C substituting for N (site 1 of 2) in beta-Si3N4 [P63/m] (1 in 24) was studied in HSE06 hybrid DFT, where its calculated maximum gap around the Fermi energy equals 2.743 eV, its calculated highest occupied to lowest unoccupied eigenvalue gap equals 2.459 eV, its total magnetization of the cell equals 1 μB and its maximum spin magnetic moment on a single atom equals 0.379 μB. Measurements on undoped Si3N4 (amorphous) find a band gap of 5.0 eV (298 K).

A slab model of the (001) surface of intermetallic MoNi (~11 Å thick ({001} of the parent tetragonal lattice), outermost Mo replaced by Mn) was studied in r2SCAN meta-GGA, where its density of electronic states g(E) within roughly 0.2 eV on either side of the Fermi level equals 1.046 states/eV per atom, its near-E$_F$ spin polarization equals -22.03 % and its maximum spin magnetic moment on a single atom equals 4.093 μB.

Within r2SCAN meta-GGA, the neutral point defect Li$_{i}$ in rock-salt tin telluride (Sn-rich case, periodic cell with 32 atoms) (remark: doubtful) is found to have a defect formation energy of -0.5 eV.

Within DFT (PBE), intermetallic CoFe(010) [Cmme] (film thickness 5.9 Å) is found to have a calculated VBM–CBM gap of 0.0 eV. When bulk CoFe (phase not stated) is measured, the band gap is 0 eV (metallic, no gap).

Within r2SCAN meta-GGA, B1 titanium carbide(001) (film thickness 10.7 Å) is found to have a surface formation energy of 1.8 J/m². Measurements on TiC (Fm-3m) find a mean surface energy of 1.19 J/m² (polycrystal).

Within DFT-LDA, the neutral point defect V$_{Hf}$ in intermetallic HfZr [P-6m2] (36 atoms per supercell) is found to have a density of electronic states g(E) within roughly 0.4 eV on either side of the Fermi level of 1.073 states/eV per atom.

Within DFT (PBE), the (100) surface of magnesium zinc oxide MgZn$_4$O$_5$ [I-4] (film thickness 7.2 Å) is found to have an ionization potential (IP) of 5.8 eV.

Within DFT (PBEsol), In$_3$PAs$_2$(11-20) [P3m1] (film thickness 6.4 Å) is found to have a mean nearest-neighbour (NN) spacing of 2.581 Å, a slab thickness d between the centres of the outermost atoms of 4.842 Å and a min. internuclear distance of 2.515 Å.

MnCoPt3Ni3 [P4mm] was studied in MACE-MPA-0 (machine-learned potential), where its arithmetic mean of the Voigt and Reuss shear moduli equals 89.92 GPa, its Young's modulus E in the Hill approximation equals 235.6 GPa, its C11 equals 291.6 GPa, its C12 equals 169.5 GPa, its C13 equals 166.2 GPa and its C33 equals 276.6 GPa.

Within DFT (PBEsol), Ta2W3Ge5Si5 [Cm] is found to have a density of electronic states g(E) within roughly 0.4 eV on either side of the Fermi level of 0.246 states/eV per atom.

SnSi$_2$Ge$_3$ [Imm2] was studied in PET-OMat-S (machine-learned potential) (remark: without LO-TO splitting), where its highest phonon wavenumber at q = 0 (without LO–TO splitting) equals 384 cm-1.

Within r2SCAN meta-GGA, TiNbO4 [Cmmm] is found to have a density of electronic states g(E) within roughly 0.2 eV on either side of the Fermi level of 0.582 states/eV per atom.